Computed values

PBEsol on HSE06 geometries gives Mg on the Zr site in monoclinic O2Zr (P2_1/c) (charge -1, spin 1/2, about C1 symmetry, nucleus: Zr with 7 O at 2.05 to 2.25 Å, 2.25 Å from the atom with the most spin) (remark: this charge is never the stable one) a ⁹¹Zr quadrupole coupling constant CQ of -26.7 MHz and a net unpaired spin inside the atomic Voronoi polyhedron of -0.012 electrons.